First-principles data

crystal & system & method & remark & result \\
\hline
bare Cu(100) & ordered monolayer of the thiol C10H5F17S (R-SH → RS* + ½ H2, R = 1H,1H,2H,2H-perfluorodecyl) & optB88-vdW on rev-vdW-DF2 geometries & not checked against measurements; without the metal adatoms that real thiolates bind; a small difference, which magnifies errors & reaction energy per additional molecule as coverage goes from 2.25 to 2.63 nm⁻² (negative if favourable) -3.2 eV; reaction energy per additional molecule as coverage goes from 2.63 to 3.16 nm⁻² (negative if favourable) -2.5 eV \\
methylated amorphous SiO2 with 2.8 Si-CH3/nm² and 1.4 OH/nm² (model of SiOCH) & inhibitor layer of FC6H4NH2 (bound by FC6H4NH2 → C6H5NF* + H*, opening a bond of the surface), 1.45 nm² of surface per supercell & ωB97M-V//r2SCAN+rVV10 & r2SCAN+rVV10 missed its lab check on layers' densities and losses; one patch of a glass that a learned potential made; the slab may have a lower form; this layer may not form & differential adsorption reaction energy per molecule, 0 → 0.7 molecules/nm² (negative = exothermic) -0.95 eV; differential adsorption reaction energy per molecule, 0.7 → 1.4 molecules/nm² (negative = exothermic) -0.80 eV; differential adsorption reaction energy per molecule, 1.4 → 2.1 molecules/nm² (negative = exothermic) -0.25 eV; differential adsorption reaction energy per molecule, 2.1 → 2.8 molecules/nm² (negative = exothermic) -0.46 eV; differential adsorption reaction energy per molecule, 2.8 → 3.4 molecules/nm² (negative = exothermic) -0.37 eV; differential adsorption reaction energy per molecule, 3.4 → 4.1 molecules/nm² (negative = exothermic) -0.10 eV \\
a-HfO2 with an OH site density of 6.7 sites/nm² & inhibitor layer of imidazole (bound by imidazole + OH* → C3H3N2* + H2O), 1.19 nm² of surface per supercell & ωB97M-V//r2SCAN+rVV10 & r2SCAN+rVV10 missed its lab check on layers' densities and losses; one patch of a glass that a learned potential made & differential adsorption reaction energy per molecule, 0 → 0.8 molecules/nm² (negative = exothermic) -0.01 eV; differential adsorption reaction energy per molecule, 0.8 → 1.7 molecules/nm² (negative = exothermic) 0.46 eV; differential adsorption reaction energy per molecule, 1.7 → 2.5 molecules/nm² (negative = exothermic) -0.09 eV \\
clean W(110) surface & inhibitor layer of FC6H4NH2 (bound by FC6H4NH2 → C6H5NF* + ½ H2), 1.48 nm² of surface per supercell & RPBE//r2SCAN+rVV10 & r2SCAN+rVV10 missed its lab check on layers' densities and losses & differential adsorption reaction energy per molecule, 0 → 0.7 molecules/nm² (negative = exothermic) -0.78 eV; differential adsorption reaction energy per molecule, 0.7 → 1.3 molecules/nm² (negative = exothermic) -0.90 eV; differential adsorption reaction energy per molecule, 1.3 → 2 molecules/nm² (negative = exothermic) 0.50 eV; differential adsorption reaction energy per molecule, 2 → 2.7 molecules/nm² (negative = exothermic) 0.19 eV; differential adsorption reaction energy per molecule, 2.7 → 3.4 molecules/nm² (negative = exothermic) 1.25 eV \\
bare α-Al2O3(0001) & ordered monolayer of the carboxylic acid C11H5F17O2 (R-COOH → RCOO* + H*, R = 1H,1H,2H,2H-perfluorodecyl, H* on a surface anion) & optB88-vdW on rev-vdW-DF2 geometries & not checked against measurements; a small difference, which magnifies errors; at one density or more, includes a rearrangement of the surface & reaction energy per additional molecule as coverage goes from 2.56 to 3.41 nm⁻² (negative if favourable) -3.5 eV \\